When B$_{\mathrm{Si}}$ in O7 P2 Si1 (P6$_{3}$/m, no. 176) is calculated with r2SCAN with HSE06 band edges (remark: further charges may be stable), the N$_{unpaired}$ (q = 0) is 1 and the N$_{unpaired}$ (q = -1) is 0.00.
When Ru$_{\mathrm{i}}$ in H7 Li1 Mg2 Ru1 (P6$_{3}$/mmc, no. 194) is calculated with r2SCAN with HSE06 band edges, the charge-state transition level (4+/2+) referenced to the VBM is 1.94 eV, the charge-state transition level (4+/2+) under the CBM is 2.60 eV, the charge-state transition level (2+/+) referenced to the VBM is 2.79 eV, the charge-state transition level (2+/+) under the CBM is 1.76 eV, the charge-state transition level (+/0) referenced to the VBM is 3.31 eV and the charge-state transition level (+/0) under the CBM is 1.24 eV.
When Ag1 Ba2 Pt2(001) surface (Immm, no. 71) (top layer Ba, then Pt$_{2}$Ag) is calculated with r2SCAN meta-GGA, the outward shift δz of outer Ba atoms with respect to mid-slab is -0.08 Å.
When α-Cu$_{2}$V$_{2}$O$_{7}$(010) surface (top layer O, then CuO) is calculated with r2SCAN meta-GGA, the magnetization integrated within the sphere around each topmost Cu atom is 0.59 μB.